According to r²SCAN+U, CaCrP₂O₇ [P1̄] has a total magnetic moment per atom of 0.36 μ_B/atom.

At the HSE06+SOC level, electrons in Ba₃In₂O₅Cl₂ [I4/mmm] shows a maximum power factor per unit relaxation time (PF/τ) at 300 K of 2.7 ×10¹⁰ W/(m K² s), a maximum power factor per unit relaxation time (PF/τ) at 600 K of 7.5 ×10¹⁰ W/(m K² s) and a maximum power factor per unit relaxation time (PF/τ) at 900 K of 12 ×10¹⁰ W/(m K² s).

At the HSE06+SOC level, electrons in HgCd₂Te₃ [Cc] shows a Seebeck coefficient α for a doping density of 1e+18/cm³ at 300 K of -159 uV/K and a Seebeck coefficient α for a doping density of 1e+19/cm³ at 300 K of -50 uV/K.

According to r²SCAN+U, CuCo2O4 [Imma] (at 600 K) has an upper cut-off frequency enclosing 50% of the integrated spectral thermal conductivity κ(ω) of 86 cm⁻¹ and an upper cut-off frequency enclosing 90% of the integrated spectral thermal conductivity κ(ω) of 227 cm⁻¹.

At the DFT-r2SCAN level, K₂Na₃P₃O₁₀ [C2/c] shows a 1D u_rms(K) at 0 K of 0.063 Å, a 1D u_rms(Na) at 0 K of 0.068 Å, a 1D u_rms(P) at 0 K of 0.045 Å and a 1D u_rms(O) at 0 K of 0.064 Å.

At the DFT-r2SCAN level, Sr₃VN₃ [Cmcm] shows an average frequency weighted by the Sr partial VDOS of 130 cm⁻¹, an average frequency weighted by the V partial VDOS of 325 cm⁻¹ and an average frequency weighted by the N partial VDOS of 399 cm⁻¹.

At the DFT-r2SCAN level, Y3WO6(BO3) [P63] shows a largest electro-optic tensor element r_ij of 1.70 pm/V, a maximum n³r of 14.4 pm/V and a maximum n³r/ε with ε along the applied field of 0.90 pm/V.

According to r²SCAN+U, ZnMnTeO₆ [P3̄1c] (remark: without LO-TO splitting) has a maximum zone-center phonon frequency (no LO-TO splitting) of 723 cm⁻¹.